We ran PET-OMAD-S (machine-learned potential) on AsCaCs (space group P4/nmm, #129) and found that its lowest optical phonon at the zone centre (negative if imaginary) is 43.95 cm⁻¹.
We ran PBEsol on Au₂CsF₈K (space group Imm2, #44) and found that its lowest optical phonon at the zone centre (negative if imaginary) is -35.82 cm⁻¹, its mean electronic relative permittivity is 2.545 and its long-wavelength refractive index (mean over directions) is 1.595.